Computed values

Formula  Space group  System  Functional  Remark  Mean electron mass [electron masses]
BaGeCl4  P4/nmm  -  LDA  -  0.48
Ti3SiO8  C2/m  +0.8% biaxial strain in the (001) plane  GFN1-xTB (tight binding)  doubtful  1.68